DFT results

When a neutral La vacancy in double perovskite La2CrFeO6 in R-3 (30-atom cell) is calculated with DFT (PBEsol), the total spin magnetic moment of the cell is 9 μB and the largest on-site spin moment is 3.582 μB.

When ZrGeSi(010) surface in Fdd2 (film 9.1 angstroms in thickness) is calculated with DFT (PBEsol), the calculated band gap is 0.00 eV.

When NbMoAs2 in P2_1/m is calculated with DFT (PBE), the minimum interatomic distance is 2.524 Å.

We ran DFT (PBE) on the V_S[0] defect in TiS2 in I4_1/amd (24-atom supercell, S-rich conditions) (remark: doubtful: it includes the strain energy of another functional's geometry) and found that its ΔE_f is 1.48 eV.

We ran PET-MAD-S 1.6 (machine-learned potential) on Ga4Al2Sb2PN3 in Pm (remark: doubtful: the cell and its end members may not have kept one structure) and found that its enthalpy of mixing ΔH_mix from the Pm end members Ga4Al2P3N3 and Ga4Al2Sb3N3 is 100.8 meV per atom.

When AlGa2N3(100) surface in Imm2 (film 9.5 angstroms in thickness) is calculated with HSE06@PBE, the ionisation energy is 6.61 eV.

When B2 CoFe in Pm-3m is calculated with DFT (PBE) (remark: doubtful), the D(E) averaged from about 0.4 eV below to about 0.4 eV above E_F is 0.694 states/eV per atom and the degree of spin polarisation around E_F is -54.82 %.

We ran HSE06 hybrid DFT on the V_Ge[0] defect in a sheet of GeSe2 (36-atom supercell) and found that its ionisation energy is 5.73 eV.